DFT results

Within r²SCAN+rVV10, lithium (110) [Im-3m] on dizirconium silicide (211) [I4/mcm] is found to have a work of separation of 1.85 J/m², a shortest distance across of 2.57 Å and a contact potential of -0.813 eV.

tungsten (110) [Im-3m] on arsenic pentoxide (110) [P2<sub>1</sub>2<sub>1</sub>2<sub>1</sub>] was studied in r²SCAN+rVV10 (remark: this method failed a lab check: work of separation), where its work of separation equals 2.54 J/m².

Within r²SCAN+rVV10, R-3c Zr3O(0001) on Fd-3m MgCu2(111) is found to have a work of separation of 3.65 J/m², a shortest distance across of 2.56 Å and a contact potential of -0.125 eV.

tantalum hemicarbide (0001) [P-3m1] on HfW<sub>2</sub> (111) [Fd-3m] was studied in r²SCAN+rVV10, where its work of separation equals 6.85 J/m², its shortest distance across equals 2.81 Å and its contact potential equals -0.0643 eV.

Pm-3m HoRh(110) on R3m InGaZnO4(11-20) was studied in r²SCAN+rVV10 (remark: this method failed a lab check: work of separation), where its work of separation equals 2.74 J/m².

P63/mmc Zr(0001) on P6/mmm NbAu2(11-20) was studied in r²SCAN+rVV10, where its work of separation equals 4.35 J/m², its shortest distance across equals 2.81 Å and its contact potential equals -0.716 eV.

germanium telluride (100) [Fm-3m] on AlInP<sub>2</sub> (100) [P-4m2] [zincblende (110)] was studied in r²SCAN+rVV10, where its work of separation equals 0.727 J/m², its shortest distance across equals 2.42 Å and its interface dipole equals -0.990 eV.

Within r²SCAN+rVV10, PdCoO<sub>2</sub> (01-12) [R-3m] on aluminum phosphide (110) [F-43m] (remark: this method failed a lab check: work of separation) is found to have a work of separation of 1.36 J/m².

sodium (110)/N-terminated tungsten carbide-type tantalum nitride (10−12) was studied in r²SCAN+rVV10, where its work of separation equals 1.55 J/m², its work of adhesion (at most twice the metal's surface energy) equals 0.526 J/m², its contact angle equals 0 degrees and its spacing equals 1.24 Å.

Within r²SCAN+rVV10, MnIr (112) [P4/mmm] on Ag<sub>3</sub>Sn (100) [Pmmn] is found to have a work of separation of 2.78 J/m², a shortest distance across of 2.63 Å and a contact potential of -0.191 eV.

Within r²SCAN+rVV10, zinc germanium phosphide (101) [I-42d] on gallium arsenide (110) [F-43m] is found to have a work of separation of 0.877 J/m², a shortest distance across of 2.30 Å and an interface dipole of 0.407 eV.

calcium hydride bromide (001) [P4/nmm] on K<sub>2</sub>Pt (110) [Fm-3m], fit 2 was studied in r²SCAN+rVV10, where its work of separation equals 0.236 J/m², its shortest distance across equals 3.22 Å and its interface dipole equals 0.247 eV.

Within r²SCAN+rVV10, iridium (001)/SnO2-terminated barium stannate (001) (remark: this method failed a lab check: a work of adhesion's change between two substrates) is found to have a work of separation of 2.33 J/m², a work of adhesion (at most twice the metal's surface energy) of 2.33 J/m² and a contact angle of 110 degrees.

gadolinium orthogallate (001) [Pnma] on silicon (110) [Fd-3m] was studied in r²SCAN+rVV10, where its work of separation equals 2.08 J/m², its shortest distance across equals 1.77 Å and its interface dipole equals -1.85 eV.

Within r²SCAN+rVV10, lanthanum zirconate (110) [Fd-3m] on ScNiBi (110) [F-43m] is found to have a work of separation of 0.899 J/m², a shortest distance across of 2.00 Å and an interface dipole of -1.39 eV.

Within r²SCAN+rVV10, tin (100) [I4<sub>1</sub>/amd] on CuRhO<sub>2</sub> (01-12) [R-3m] (remark: this method failed a lab check: work of separation) is found to have a work of separation of 1.75 J/m².

Within r²SCAN+rVV10, zirconium dihydride (101) [I4/mmm] on tungsten (100) [Im-3m], fit 4 is found to have a work of separation of 3.90 J/m², a shortest distance across of 1.79 Å and a contact potential of -0.643 eV.

Within r²SCAN+rVV10, Mo(110) on TiO2(101) (rutile structure) (remark: this method failed a lab check: a work of adhesion's change between two substrates) is found to have a work of separation of 2.50 J/m², a work of adhesion (at most twice the metal's surface energy) of 2.50 J/m² and a contact angle of 105 degrees.

Within r²SCAN+rVV10, tungsten mononitride (10-10) [P-6m2] on vanadium (110) [Im-3m] is found to have a work of separation of 5.17 J/m², a shortest distance across of 1.88 Å and a contact potential of 0.262 eV.

lutetium stannate (110) [Fd-3m] on copper gallium sulfide (110) [I-42d] was studied in r²SCAN+rVV10, where its work of separation equals 0.973 J/m², its shortest distance across equals 1.81 Å and its interface dipole equals -1.15 eV.

Within r²SCAN+rVV10, trinickel phosphide (101) [I-4] on calcium pyrovanadate (001) [P-1] (remark: this method failed a lab check: work of separation) is found to have a work of separation of 1.24 J/m².

Within r²SCAN+rVV10, Fm-3m CsF(100) on Pm-3m SrTiO3(100) is found to have a work of separation of 0.712 J/m², a shortest distance across of 1.95 Å and an interface dipole of -2.08 eV.

silicon diselenide (100) [Ibam] on bismuth telluride (0001) [R-3m] was studied in r²SCAN+rVV10, where its work of separation equals 0.141 J/m², its shortest distance across equals 3.74 Å and its interface dipole equals -0.0569 eV.

Within r²SCAN+rVV10, I4/mmm Ca4P2O(110) on Pm-3m BaSnO3(110), fit 2 is found to have a work of separation of 1.10 J/m², a shortest distance across of 2.27 Å and an interface dipole of -1.83 eV.

Within r²SCAN+rVV10, aluminum (111) [Fm-3m] on magnesium (0001) [P6<sub>3</sub>/mmc] is found to have a work of separation of 1.44 J/m², a shortest distance across of 2.76 Å and a contact potential of 0.294 eV.

Within r²SCAN+rVV10, R-3c MgCO3(10-14) on R-3c Ga2O3(10-11) is found to have a work of separation of 0.898 J/m², a shortest distance across of 1.84 Å and an interface dipole of -0.932 eV.

niobium (100) [Im-3m] on terbium nitride (100) [Fm-3m] was studied in r²SCAN+rVV10 (remark: this method failed a lab check: work of separation), where its work of separation equals 2.13 J/m².

Within r²SCAN+rVV10, gallium oxide (10-11) [R-3c] on Bi<sub>2</sub>TeO<sub>6</sub> (110) [Cmce] is found to have a work of separation of 1.67 J/m², a shortest distance across of 1.89 Å and an interface dipole of 0.483 eV.

Pm-3m BaZrO3(100) on Fm-3m MgO(100) was studied in r²SCAN+rVV10, where its work of separation equals 2.07 J/m², its shortest distance across equals 2.18 Å and its interface dipole equals -0.138 eV.

CuAu (101)/beryllium aluminate (100) was studied in r²SCAN+rVV10 (remark: this method failed a lab check: a work of adhesion's change between two substrates), where its work of separation equals 1.33 J/m², its work of adhesion (at most twice the metal's surface energy) equals 1.33 J/m² and its contact angle equals 93.0 degrees.

lutetium niobate (110) [C2/c] on aluminum nitride (10-10) [P6<sub>3</sub>mc] was studied in r²SCAN+rVV10, where its work of separation equals 2.03 J/m², its shortest distance across equals 1.76 Å and its interface dipole equals -1.45 eV.

calcium metaniobate (010) [Pbcn] on silicon carbide (110) [F-43m] was studied in r²SCAN+rVV10, where its work of separation equals 2.19 J/m², its shortest distance across equals 1.67 Å and its interface dipole equals -0.667 eV.